Calculated properties

According to HSE06, Sc₂PdCu [P4/mmm] (remark: without LO-TO splitting) has a highest optical phonon frequency at Γ of 252 cm^-1. According to PBEsol, BaSr2Sb2 [P-3m1] has an a of 5.634 Å, a length of lattice vector c of 7.092 Å, a crystal density of 4.737 g/cc and an average distance from each atom to its closest neighbor of 3.371 Å.